compound  system  functional  remark  electron affinity (negative polarization face) [eV]  calculated band gap E_g (counting any surface states) [eV]
substrate-free Hf₀.₅Zr₀.₅O₂ film with a thickness of 6 cation layers, cut parallel to the (100) plane of the polar Pca21 crystal  polar axis c, Hf and Zr in alternate planes, with 2 NH3 taken up on each face per 26 Å² cell  HSE06 on r²SCAN+rVV10 geometries  not checked against measurements; the lowest empty level may be a vacuum state; sensitive to the arrangement of H; the k-mesh can miss a band edge  0.90  4.25